Simulation summary

When the Mössbauer hyperfine parameters of 193Ir in Sn₂Zn₃Ir₂ (P6₃/mmc, no. 194) is calculated with DFT (r2SCAN), the mean isomer shift against Ir metal is 0.15 mm/s.